Q: What does MACE-MPA-0 (machine-learned potential) give for Al2Co2Ti in I4mm, tetragonal?
A: The compression modulus is 149 GPa.

Task: estimate the GGA-PBEsol result for HfZn2GeO6 in R3, rhombohedral.
Answer: compression modulus 212 GPa